CdF2·2H2O(011) slab (C2221, #20) / r2SCAN+rVV10 / surface energy per unit area 0.49 J/m^2
Ba5Sc2NbO9Br2 (P4mm, #99) / r2SCAN+rVV10 (remark: the magnetic order is undecided) / total magnetic moment per atom 0.05 μB/atom
Be2SeS (P3m1, #156) / HSE06 hybrid DFT / valence-band Nv*K* at the HSE06 level 1.1 / HSE06 hole effective mass along the lightest direction 0.41 m0 / HSE06 hole effective mass along the heaviest direction 1.66 m0 / HSE06 minimum direct VB1–VB2 splitting near the VBM 0.20 eV / assured hole Fermi surface complexity factor (HSE06) 1.1 / assured hole DOS mass mdh calculated with the HSE06 hybrid functional 0.59 m0
ScHf4Ir2Cu3Sn5 (C2, #5) / r2SCAN meta-GGA / ΔEf -0.61 eV atom⁻¹